Calculations on the OH adsorbate on Ir(211) with an existing adlayer of 1.6 C5H4Me per nm² (slab cell with a surface area of 1.82 nm²) with r²SCAN+rVV10//rev-vdW-DF2 (remark: the same calculation in rev-vdW-DF2 missed its lab check on clean surfaces) yield a formation energy ΔE_f with respect to gaseous H2O and H2 of -0.76 eV.